Calculated properties

rhombohedral IGZO (R3m), Na atom occupying an In lattice site (NaIn), ordered cell, defect charge -2 / r2SCAN / on-site spring constant k_min of sodium in the most compliant direction: 2.9 eV/Å² / on-site IFC of Na (intermediate axis): 6.0 eV/Å² / maximum principal value of the onsite force-constant tensor Φii of the sodium atom: 6.0 eV/Å²